Computed values

r2SCAN meta-GGA predicts that Mg9W12(OH)2S24Br16 (P3) has a formation energy from the elements of -1.27 eV per atom.

r2SCAN meta-GGA gives GdCu11(BO4)(PO4)3 (Cm) a formation energy from the elements of -1.44 eV per atom.

r2SCAN meta-GGA gives NiSn3V16O48 (P1) a formation energy from the elements of -2.28 eV per atom.

r2SCAN meta-GGA predicts that FeBe2 (P3m1) has a formation energy from the elements of -0.16 eV per atom.

r2SCAN meta-GGA gives Y2AlGeSi (Imm2) a formation energy from the elements of -0.79 eV per atom.

r2SCAN meta-GGA predicts that Al4SiC4 (I-42m) has a formation energy from the elements of -0.05 eV per atom.

r2SCAN meta-GGA gives HfTi2B6 (R-3m) a formation energy from the elements of -1.07 eV per atom.

r2SCAN+U gives Gd7Cu16WO32 (C2) a formation energy from the elements of -1.83 eV per atom.

r2SCAN meta-GGA predicts that PaRu3 (Pm-3m) has a formation energy from the elements of -0.37 eV per atom.

HSEsol gives AgIn31Sn8S32 (R3) a formation energy from the elements of -0.56 eV per atom.

r2SCAN meta-GGA predicts that Hf3Pt3GaSn2 (Imm2) has a formation energy from the elements of -1.02 eV per atom.

r2SCAN+rVV10 gives KY2Bi20Cu12O24Se10 (Pmm2) a formation energy from the elements of -1.09 eV per atom.

HSE06 hybrid DFT predicts that AlTaO4 (P-421m) has a formation energy from the elements of -3.01 eV per atom.

r2SCAN meta-GGA predicts that K2Ba7Al12O24Te (R3m) has a formation energy from the elements of -3.12 eV per atom.

HSE06 hybrid DFT predicts that Li10BaLa4Al4SiO20 (Cm) has a formation energy from the elements of -2.82 eV per atom.

r2SCAN meta-GGA predicts that AcAlP2 (Pnma) has a formation energy from the elements of -1.17 eV per atom.